{"formula": "ordered TlGaS₁.₅Te₀.₂₅Se₀.₂₅", "sg": "#8", "xc": "DFT (PBEsol)", "energy of mixing from Tl2Ga2S3Te and Tl2Ga2S3Se in the Pm structure [meV/atom]": 2.364}